## Si2H6* decomposition to SiH3SiH2* + H* on the Si termination of C49-TiSi2(021) in the a < c < b cell setting
RPBE//rev-vdW-DF2 results
transition-state energy referenced to the vapour-phase reactant: 0.51 eV

## decomposition of surface-bound O2 to 2 surface-bound oxygen atoms on Rh(111) already carrying 11.9 O per nm², slab cell with a surface area of 1.01 nm²
optB88-vdW//rev-vdW-DF2 results
remark: the same calculation in rev-vdW-DF2 missed its lab check on clean surfaces' barriers; any barrier to entering the layer is left out
transition-state energy referenced to the vapour-phase reactant: 0.02 eV

## the reaction HCOOH* → COOH* + H* on Mo(110) precovered with 5.3 Cl per nm², 1.12 nm² cell
RPBE//rev-vdW-DF2 results
remark: the barrier may be too high, as the path starts above the reactants' lowest state; the layer rearranges into a higher form than its reference, and a lower one may exist; any barrier to entering the layer is left out
transition-state energy referenced to the vapour-phase reactant: 0.29 eV

## elementary step SiH3N(C(CH3)(NCH3))(CH3)* → SiH3* + Me-amd* on the (111) surface of iridium, Me-amd: N,N'-dimethylacetamidinate
RPBE//rev-vdW-DF2 results
remark: it probably has a faster way to split; only an estimate, as no saddle converged; a reactant or product has no intact minimum
transition-state energy referenced to the vapour-phase reactant: 0.20 eV

## the reaction Al(CH3)3* → Al(CH3)2* + CH3* on Cu(111)
RPBE//rev-vdW-DF2 results
remark: only an estimate, as no saddle converged
transition-state energy referenced to the vapour-phase reactant: 0.52 eV

## SiCl3CH3* → CH3* + SiCl3* on Si-terminated tetragonal MoSi2(112)
RPBE//rev-vdW-DF2 results
remark: a lower path, on which other bonds change too, may exist
transition-state energy referenced to the vapour-phase reactant: 2.17 eV

## the reaction Co(CO)3(NO)* → Co(CO)2(NO)* + CO* on Si-terminated CoSi2(111)
RPBE//rev-vdW-DF2 results
remark: the saddle is mainly another motion than the bond's breaking; a reactant or product has no intact minimum
transition-state energy referenced to the vapour-phase reactant: 1.13 eV

## bond-breaking step RuO3* → RuO2* + O* on oxygen-precovered ruthenium (0001), 9.8 O nm⁻², slab cell with a surface area of 1.02 nm²
RPBE//rev-vdW-DF2 results
remark: any barrier to entering the layer is left out
transition-state energy referenced to the vapour-phase reactant: -1.26 eV

## surface reaction SiCl2F2_ads → SiClF2_ads + Cl_ads on CoSi(100), Co/Si termination
r2SCAN+rVV10//rev-vdW-DF2 results
remark: the same calculation in rev-vdW-DF2 missed its lab check; DFT didn't follow the whole path; the slab's lower magnetic state isn't used
transition-state energy referenced to the vapour-phase reactant: -0.32 eV

## reaction Al(dmap)Cl2* → AlCl2* + dmap* on Al/Ni-terminated NiAl(110), dmap: 1-dimethylamino-2-propoxide
RPBE//rev-vdW-DF2 results
remark: DFT didn't follow the whole path
transition-state energy referenced to the vapour-phase reactant: 1.00 eV

## SiCl3N(C(CH3)(NCH3))(CH3)* → Me-amd* + SiCl3* on the Ni/Si-terminated NiSi(111) surface, Me-amd: N,N'-dimethylacetamidinate
optB88-vdW//rev-vdW-DF2 results
remark: the same calculation in rev-vdW-DF2 missed its lab check; only an estimate, as no saddle converged
transition-state energy referenced to the vapour-phase reactant: -0.63 eV

## reaction Cu(hfac)2* → Cu(hfac)* + hfac* on Al-terminated θ-CuAl2(001) precovered with 15.9 Al per nm², 1.83 nm² cell, hfac: hexafluoroacetylacetonate
rev-vdW-DF2 results
remark: this method missed its lab check on clean surfaces' barriers
transition-state energy referenced to the vapour-phase reactant: -4.56 eV

## the reaction SiI3N(C(CH3)(NCH(CH3)2))(CH(CH3)2)* → iPr-amd* + SiI3* on Si-terminated NiSi2(111), iPr-amd: N,N'-diisopropylacetamidinate
RPBE//rev-vdW-DF2 results
transition-state energy referenced to the vapour-phase reactant: 2.72 eV

## elementary step SiH2Cl2* + * → SiHCl2* + H* on tetragonal WSi2(112) with Si termination
RPBE//rev-vdW-DF2 results
transition-state energy referenced to the vapour-phase reactant: 0.49 eV

## dissociation of adsorbed SiBrCl3 into SiCl3* and Br* on Si-terminated Mo3Si(110)
r2SCAN+rVV10//rev-vdW-DF2 results
remark: the same calculation in rev-vdW-DF2 missed its lab check; DFT didn't follow the whole path
transition-state energy referenced to the vapour-phase reactant: -0.27 eV

## cyclo[C(CH2CH3)(SiI3)CHCHCHCH]* to cyclo[C(CH2CH3)(SiI2)CHCHCHCH]* + I* over Ru/Si-terminated CsCl-type RuSi(110)
RPBE//rev-vdW-DF2 results
transition-state energy referenced to the vapour-phase reactant: 0.61 eV